Calculated properties

We ran LAK on r2SCAN geometries on an O atom (bonded to 1 In, 1 Ga and 1 Zn; 3.10 Å from the defect) at an O vacancy holding one H (charge -1; as H on metal; the missing O was bonded to 1 In, 1 Ga and 1 Zn; nearest metals In at 1.7 Å, Zn at 1.8 Å, Ga at 2.3 Å, In at 3.7 Å and In at 4.2 Å) in amorphous InGaZnO4 of low density (4.75 g/cm³) (remark: such values missed their lab check; a learned potential made the glass; metals trap two of the electrons, and in HSE06 such forms are almost never as stable as charge +1) and found that its ¹⁷O quadrupolar coupling constant C_Q is -4.68 MHz.
When an O atom (bonded to 4 In; 2.72 Å from the defect) at interstitial H (charge -1; as H on metal; nearest metals Zn at 1.6 Å, In at 2.0 Å, In at 2.4 Å, Zn at 2.8 Å and Ga at 3.7 Å) in amorphous 2:1:1 indium-gallium-zinc oxide is calculated with HSE06 on r2SCAN geometries (remark: such values missed their lab check; a learned potential made the glass; usually not the lowest form at this charge; includes a lasting rearrangement of the glass), the ¹⁷O quadrupolar coupling constant C_Q is 1.72 MHz.